Computed values

Task: estimate the LAK on r2SCAN geometries result for an In atom (neighbours O at 2.08, 2.11, 2.21, 2.23 and 2.43 Å; H at 1.87 Å; nearest metal In at 3.11 Å; 1.87 Å from the defect) at interstitial H (charge -1; as H on metal; nearest metals In at 1.9 Å, In at 2.2 Å, In at 2.6 Å, In at 3.2 Å and In at 3.3 Å) in amorphous InGaZnO_x (In/Ga/Zn molar ratio 10/1/1) (remark: such values missed their lab check, which had only other elements; a learned potential made the glass; usually not the lowest form at this charge).
Answer: ¹¹⁵In C_Q 360 MHz and η (EFG) 0.57